Simulation summary

α-cristobalite SiO2(101) with 4.9 single silanols per nm², C atom (in C2H6Al; bonded to 3 H and C) of the adsorbed product of the step O-AlEt2* → O-AlHEt* + CH2=CH2 (earlier: AlEt3 monomer binds at O-H and loses Et as C2H6), coverage 0.61 per nm² by HSE06 ΔSCF on r2SCAN+rVV10 geometries (remark: its lab check passed, but had no case like this; the product may have lower forms) => core-level C 1s binding energy (from the vacuum level of the adsorbate-free surface, calibrated to one measured line) 289.66 eV
gaseous V(NMe2), name: (dimethylamido)vanadium by binary-encounter-Bethe (BEB) theory on G0W0 levels//ωB97X-D3(BJ) (remark: not checked against measurements) => total electron-impact ionization cross section at 8 eV 0.432 Å², total electron-impact ionization cross section at 10 eV 1.47 Å², total electron-impact ionization cross section at 12 eV 2.50 Å², total electron-impact ionization cross section at 15 eV 4.11 Å², total electron-impact ionization cross section at 20 eV 7.06 Å², total electron-impact ionization cross section at 30 eV 10.9 Å²